First-principles data

According to PET-OMAD-S (machine-learned potential), Ta<sub>2</sub>NbP<sub>3</sub> in P-6m2 has a G<sub>H</sub> of 108.5 GPa, a Hill-averaged Young's modulus of 273.3 GPa, a C<sub>11</sub> of 258.0 GPa, a C<sub>12</sub> of 113.6 GPa, a C<sub>13</sub> of 159.2 GPa and a C<sub>33</sub> of 388.3 GPa.
According to PET-OMAD-S (machine-learned potential), Ga<sub>3</sub>InSb<sub>4</sub> in P-43m has a G<sub>H</sub> of 24.85 GPa, a Hill-averaged Young's modulus of 63.50 GPa, a C<sub>11</sub> of 69.32 GPa, a C<sub>12</sub> of 36.75 GPa, a C<sub>44</sub> of 32.99 GPa and a ν<sub>VRH</sub> of 0.278.
At the DFT (PBE) level, wurtzite AlSb in P63mc shows a G<sub>H</sub> of 28.17 GPa, a Hill-averaged Young's modulus of 71.01 GPa, a C<sub>11</sub> of 90.87 GPa, a C<sub>12</sub> of 33.15 GPa and a C<sub>13</sub> of 23.15 GPa. Experiment gives AlSb (F-43m) a shear modulus of 33 GPa (polycrystal, 298 K). Experiment gives AlSb (zincblende, F-43m) a Young's modulus of 79.4 GPa (isotropic polycrystal average).
At the DFT (PBE) level, HgO (mercury monoxide) in P3<sub>1</sub>21 shows a G<sub>H</sub> of 9.61 GPa, a Hill-averaged Young's modulus of 24.49 GPa, an energy relative to zinc blende of -115.9 meV per atom, a ν<sub>VRH</sub> of 0.275, a longitudinal wave speed c<sub>L</sub> in a polycrystal of 1.783 km s⁻¹ and a speed of sound (shear waves, polycrystal) of 0.994 km s⁻¹.
At the PET-OMat-S (machine-learned potential) level, LiIrGa2 in Fm-3m shows a G<sub>H</sub> of 36.28 GPa, a Hill-averaged Young's modulus of 99.16 GPa, a C<sub>11</sub> of 137.0 GPa, a C<sub>12</sub> of 117.2 GPa, a C<sub>44</sub> of 79.50 GPa and a ν<sub>VRH</sub> of 0.366.
According to PET-OMat-S (machine-learned potential), MnCoNi in P3m1 has a G<sub>H</sub> of 104.2 GPa, a Hill-averaged Young's modulus of 232.1 GPa, a C<sub>11</sub> of 283.1 GPa, a C<sub>12</sub> of 48.49 GPa, a C<sub>13</sub> of -12.07 GPa and a C<sub>33</sub> of 289.2 GPa.
At the MACE-MPA-0 (machine-learned potential) level, MgHgAl4O8 in F-43m shows a G<sub>H</sub> of 70.83 GPa, a Hill-averaged Young's modulus of 186.5 GPa, a C<sub>11</sub> of 228.5 GPa, a C<sub>12</sub> of 140.0 GPa, a C<sub>44</sub> of 97.11 GPa and a ν<sub>VRH</sub> of 0.317.
At the MACE-MPA-0 (machine-learned potential) level, cubic cadmium(II) selenide in F-43m shows a G<sub>H</sub> of 12.49 GPa, a Hill-averaged Young's modulus of 33.83 GPa and an energy relative to wurtzite of 3.15 meV per atom. In experiments on CdSe (F-43m), the Young's modulus is 53 GPa (film, on GaSb (211)B substrate, nanoindentation). In experiments on CdSe (P63mc), the shear modulus is 15.3 GPa.